With PET-MAD-S 1.6 (machine-learned potential), we obtain for trigonal V2Re (space group P-3m1, trigonal) a formation energy of -0.4 eV per atom. With MACE-MPA-0 (machine-learned potential), we obtain for orthorhombic YCoAl2 (space group Cmcm, orthorhombic) a volume of 18 Å³ per atom. Calculations on tetragonal W4Ru (space group I4/mmm, tetragonal) with r2SCAN+SOC yield a density of states within about 0.2 eV of the Fermi level of 1.085 states/eV per atom. Calculations on Ba2AgCuSb2 (space group P-6m2) (on the lattice of Ba2AgCuAs2) with TASK yield a density of states within about 0.2 eV of the Fermi level of 0.042 states/eV per atom. With TASK, we obtain for TaMnRh2 (space group P4/mmm) a density of states within about 0.4 eV of the Fermi level of 0.521 states/eV per atom, a spin polarisation near the Fermi level of -50.72 % and a largest spin moment on one atom of 3.766 μB. With rev-vdW-DF2, we obtain for tetragonal BaAl2Ga2 (space group I4/mmm, tetragonal) (cell parameters taken from BaAl2Sn2) a density of states within about 0.2 eV of the Fermi level of 0.518 states/eV per atom. With MACE-MPA-0 (machine-learned potential), we obtain for monoclinic Pd10ZnHg (space group C2/m, monoclinic) a transverse speed of sound in a polycrystal of 1.888 km/s and an elastic Debye temperature of 252.6 K. With DFT-HSE06, we obtain for orthorhombic Ca2Co4Si2GeSb (space group Amm2, orthorhombic) a volume of 16 Å³ per atom. Calculations on rhombohedral SrBi2SnO6 (space group R3, rhombohedral) (under 4 GPa pressure) with WC yield a volume of 15 Å³ per atom. With DFT-HSE06, we obtain for CuCd2GaS4 (space group I-4) a mean electron effective mass of 0.17 electron masses. Calculations on Cs2AuAs (space group Cmcm) with DFT-HSE06 yield a theoretical band gap of 1.5 eV. Calculations on tetragonal LaRh2B2O (space group I4/mmm, tetragonal) (shear strain of +3% between the [110] and [001] directions) with DFT-PBEsol (remark: without LO-TO splitting) yield a highest zone-center phonon frequency of 665 cm⁻¹. Calculations on rhombohedral MgAl2TiO6 (space group R3, rhombohedral) with RPA@r2SCAN yield a formation energy of -3.2 eV per atom. Calculations on tetragonal MgC2 (space group P42/mnm, tetragonal) with DFT-HSE06 yield a theoretical smallest direct gap of 3.903 eV. Calculations on cubic perovskite BaMoO3 with v2-sregTM yield a theoretical band gap of 0.0 eV. Calculations on orthorhombic CdBe3SeTe3 (space group Amm2, orthorhombic) with PET-OMat-S+D3(BJ) (machine-learned potential) yield a formation energy of -0.4 eV per atom. With DFT-r2SCAN, we obtain for tetragonal VFe2Cu (space group I-4m2, tetragonal) (remark: doubtful) a formation energy of 0.0 eV per atom. Calculations on orthorhombic LiTiNO (space group Pmmn, orthorhombic) with DFT (LDA) yield a hole mass (harmonic mean over directions) of 0.364 m_e. With GAM, we obtain for Mn3Co (space group Pm-3m) (remark: doubtful: a missing or small moment may come from starting with too little spin, or none) a formation energy of 0.5 eV per atom. With DFT-r2SCAN, we obtain for rhombohedral CdCN2 (space group R-3m, rhombohedral) (-1% isotropic strain within the (0001) plane) a static dielectric constant of 11. With DFT (LDA), we obtain for trigonal In4P2AsSb (space group P3m1, trigonal) an elastic constant C44 of 22.53 GPa, a Poisson's ratio (Hill average) of 0.307, a Vickers hardness (empirical estimate) of 3.989 GPa, a longitudinal speed of sound in a polycrystal of 4.195 km/s, a transverse speed of sound in a polycrystal of 2.215 km/s and an elastic Debye temperature of 243.7 K. With DFT-r2SCAN, we obtain for monoclinic Mg6Hf2ZrIn3 (space group C2/m, monoclinic) (under 8 GPa pressure) a volume of 19 Å³ per atom. Calculations on trigonal PtRh2 (space group P-3m1, trigonal) with DFT-PBEsol yield a volume of 14 Å³ per atom. Calculations on monoclinic V2TaC2 (space group C2/c, monoclinic) with DFT-PBEsol yield a lowest optical phonon at the zone centre (negative if imaginary) of 146.6 cm⁻¹, an electron-phonon coupling constant λ of 0.334 and an electrons' mean free path at 300 K of 5.596 nm.